DFT results

CaBeSiO4 (space group P1)
functional: a calculation of Eu²⁺'s light (r2SCAN+U ΔSCF and a learned potential's force constants)
spectral width of Eu(II) luminescence at 300 K: 320 meV